| crystal | symmetry | case | functional | remark | result |
|---|---|---|---|---|---|
| BaAg2Te2 | I4/mmm | - | DSH | - | calculated E_gap 1.53 eV |
| InPS2Se2 | P1 | - | PET-MAD-S 1.6 (machine-learned potential) | - | heat of formation -0.44 eV per atom |
| Au-In-Sn compound AuInSn | P63mc | - | r²SCAN | - | room-temperature resistivity 25.4 micro-ohm cm |
| ScIn2AlN4 | R-3m | +1.2% biaxial strain in the (0001) plane | OFR2 | - | atomic volume 11.4 Å³/atom |
| scandium lead antimonide (Sc2PbSb) | R-3m | - | DFT-LDA | - | atomic volume 24.3 Å³/atom |
| ordered Hg0.5Zn0.5Se | I-42d | at 4.5 gigapascals | DFT-LDA | without LO-TO splitting | ω_max(Γ) 275 cm-1 |
| silver zinc aluminum telluride (AgZnAlTe3) | P1 | - | PET-OMAD-S+D3(BJ) (machine-learned potential) | - | largest normal-mode wavenumber at the simulation cell's Brillouin-zone center 342.7 cm-1 |
| Nb-Ru-Ir-Co compound NbRuIrCo | Pmmm | at 6 gigapascals | DFT-LDA | without LO-TO splitting | ω_max(Γ) 234 cm-1 |
| TiSi2C3 | P63mc | ε_[0001] = +3%, uniaxial | r²SCAN | - | strain energy 12.49 meV/atom; tension-positive uniaxial stress 11.85 GPa |
| Sc-Pt compound ScPt | Cmcm | - | SevenNet-l3i5 (machine-learned potential) | without LO-TO splitting | ω_max(Γ) 206 cm-1 |
| zinc metaborate | C2/c | - | HISS | - | polycrystalline transverse sound velocity 3.909 km/s; Debye temperature from elastic constants 645.3 K |
| MoNiGa | P-62m | on the lattice of TaNiGa | HSE03 | - | mean density of states in a window of roughly ±0.2 eV centred on EF 0.933 states/eV per atom |